Calculated properties

Compound	Symmetry	System	Theory	Remark	Result
Ru(acac)3(s)	-	molecular crystal, SG P21/c, 4 f.u./primitive cell, disordered structure treated as ordered	r2SCAN+rVV10//rev-vdW-DF2	the same calculation in rev-vdW-DF2 missed its lab check on differences between like compounds	electronic sublimation energy (no vibrational corrections) 154.3 kJ/mol; sublimation enthalpy ΔH_sub at 298 K 148.9 kJ/mol
BO* → B* + O* on Al/Ir-terminated IrAl(110)	-	-	harmonic transition-state theory on rev-vdW-DF2	this method missed its lab check on barriers	decadic logarithm of the forward rate coefficient in s⁻¹ at 200 °C -5.8; decadic logarithm of the forward rate coefficient in s⁻¹ at 300 °C -2.6; decadic logarithm of the forward rate coefficient in s⁻¹ at 400 °C -0.3; lg(k_rev/s⁻¹) at 300 °C, site-normalised, unit coverages 5.8
the reaction MoCp2(NH)* → MoCp2* + NH* on Mo/N-terminated β-Mo2N(001)	-	-	optB88-vdW//rev-vdW-DF2	the same calculation in rev-vdW-DF2 missed its lab check; the program warned about an electronic state; the barrier may be far too high, as the path may not begin at the reactant's lowest pose	activation barrier relative to the adsorbed reactant 0.66 eV
Si	-	substitutional O, defect charge 0, point group C2v	PBEsol at r2SCAN's lattice	-	average distance between the defect O and its 2 neighbouring Si atoms in a supercell of 64 lattice sites sampled at a single k-point 1.709 Å
NiAl	Pm-3m	Mo diffusion via vacancies, occupying the Ni lattice site, associated with a missing Ni atom	r²SCAN	-	Bader charge on Mo in the most stable configuration -2.80 e; Mo magnetic moment in the lowest-energy configuration 0.0 μ_B; defect-induced volume change upon relaxation, lowest-energy state 5.1 Å³; minimum Mo-Al distance in the ground state 2.54 Å; minimum Mo-Ni distance in the ground state 2.89 Å
MoSi2	I4/mmm	Al on Si's site, rich limits set by the pure elements or spontaneous vacancies, ignoring other compounds	r²SCAN	not checked against measurements; may not be converged with the cell's size	solution energy of Al under Mo-rich conditions, relative to bulk Al -0.72 eV; solution energy of Al under Si-rich conditions, relative to bulk Al -0.02 eV
vapor-phase ligand metathesis of NiCl2 with BH3 giving NiHCl and BH2Cl	-	-	collision-limit rate theory on CCSD(T)//ωB97X-D3(BJ)	not checked against measurements; no saddle was found, and the real rate may be far lower; a large T1 diagnostic; the pair may be trapped as a complex	log10 of an upper bound on the high-pressure-limit rate coefficient in cm³ molecule⁻¹ s⁻¹ at 100 °C -14.9; log10 of an upper bound on the high-pressure-limit rate coefficient in cm³ molecule⁻¹ s⁻¹ at 200 °C -13.3; log10 of an upper bound on the high-pressure-limit rate coefficient in cm³ molecule⁻¹ s⁻¹ at 300 °C -12.2; log10 of an upper bound on the high-pressure-limit rate coefficient in cm³ molecule⁻¹ s⁻¹ at 400 °C -11.5
Ca and Ta co-doped wurtzite AlN (16.7% and 8.33% of cation sites, respectively)	-	zero stress, single Al36Ca8Ta4N48 SQS, lowest-energy unconstrained switching path found, 48 f.u. reversed	HSE06 on r2SCAN+rVV10 geometries	-	computed band gap (at the transition state) 3.1 eV
interstitial O in amorphous Ga-Zn oxide (Ga:Zn = 2:1)	-	at a site where it rests at charge 0 as a peroxide ion, with O bonded to Ga at 1.94 Å, Ga at 1.96 Å, and O bonded to Ga at 1.89 Å, Zn at 2.33 Å, Fermi level at the conduction band minimum, against ½O2	HISS	a learned potential made the glass; not checked against measurements, and a related check on crystals missed; a single hole may be bound too weakly; one site in one model	formation energy in charge state -1 -1.21 eV
bare anatase TiO2(101) slab	-	ordered monolayer of the alcohol C8H18O (R-OH → RO* + H*, R = octyl, H* on a surface anion)	BEEF-vdW on rev-vdW-DF2 geometries	this kind of calculation missed its lab check; at one density or more, protons moved, so the layer isn't quite the equation's product	surface coverage that minimizes the energy per molecule (out of 2.58, 3.45 and 5.17) 2.58 molecules/nm²
methylated amorphous SiO2 (a model of SiOCH), with 2.8 Si-CH3 and 1.4 OH per nm²	-	reaction Ru(tmm)(CO)3 → Ru(tmm)(CO)2* + CO (Ru(tmm)(CO)3 = tricarbonyl(trimethylenemethane)ruthenium) at a full inhibitor layer of butanoic acid (bound by nPrCOOH + OH* → C4H7O2* + H2O; 0.7 per nm²), 1.45 nm² cell, gas at 10 Pa	transition-state theory on rev-vdW-DF2//r2SCAN+rVV10	not checked against measurements; an unconfirmed saddle; one patch of a glass that a learned potential made; the slab may have a lower form; with estimated vibrations	Arrhenius activation energy at 250 °C, relative to the adsorbed state 1.72 eV; log10 of the rate constant from the adsorbed state in s⁻¹ at 250 °C -3.5; log k_b (base 10, backward reaction, s⁻¹) at 250 °C 9.8; decadic logarithm of the reaction probability per incident molecule at 250 °C -17.5
monoclinic HfO2	P21/c	interstitial Hf, charge +1, spin 1/2, about C1 symmetry, nucleus: O with 4 Hf at 2.11 to 2.25 Å, 3.35 Å from the atom with the most spin	HSE06	-	isotropic ¹⁷O hyperfine constant A_iso -14.8 MHz; oxygen-17 anisotropic hyperfine constant b, defined by A∥ = a + 2b -3.28 MHz; ¹⁷O quadrupolar coupling constant C_Q -0.96 MHz; quadrupolar asymmetry parameter η_Q 0.10; spin-up minus spin-down electron count in the atom's Voronoi cell 0.050 electrons; site-projected net spin of s character (PAW sphere) 0.002 electrons
zinc-blende GaP	F-43m	Sn on P's site	DD-RSH-CAM	this method missed its lab check	highest stable defect charge state 1 e; q_min (lowest stable charge state) -1 e
amorphous MoO3 with 4.1 OH per nm² (a model of molybdenum's native oxide)	-	reaction O-H* + Ru(tmm)(CO)3 → O-Ru(CO)3(tmm·H)* (Ru(tmm)(CO)3 = tricarbonyl(trimethylenemethane)ruthenium) at a full inhibitor layer of acetic acid (bound by AcOH + OH* → C2H3O2* + H2O; 4.1 per nm²), less one molecule per cell,, 1.46 nm² cell	r2SCAN+rVV10	not checked against measurements; a structure isn't fully relaxed; from a constrained structure, not a true saddle; one patch of a glass that a learned potential made; the reference layer relaxed to a lower form	E_TS relative to the separated reactants 0.47 eV; energy barrier with respect to the adsorbed state 1.04 eV; inhibitor-induced shift in transition-state energy (inhibited minus uninhibited surface, each at its best site) 0.42 eV
SiHF2-H + HO2⁻ reaction (Si–H oxidation in water)	-	microsolvated by 3 additional H2O, c(etchant) = 1 mol/L, oxidation in multiple steps	LC-ωPBE-D3(BJ)/SMD//B3LYP-D4	this method missed its lab check	ΔG_IM4 relative to the sum of the isolated reactants (adduct, T = 25 °C) -46.1 kJ/mol; Gibbs energy of the fifth transition state relative to the separated reactants (H-O forms, Si-H breaks, O-O breaks and H transfer, 25 °C) 50.2 kJ/mol; Gibbs free energy of the product complex relative to the separated reactants at 25 °C -505.6 kJ/mol
layered hexagonal AlN alloyed with Mg and Ta (16.7% and 8.33% of the cation sublattice, respectively), flat layers imposed	-	pinned to the wurtzite polymorph's (0001) surface mesh, biaxial in-plane strain of -1%, cation disorder from a single Al36Mg8Ta4N48 SQS	r2SCAN+rVV10	-	effective CN of Al 3.4; average bond length of Al 1.816 Å; effective CN of Mg 3.9; average bond length of Mg 1.953 Å; effective CN of Ta 4.0; average bond length of Ta 1.929 Å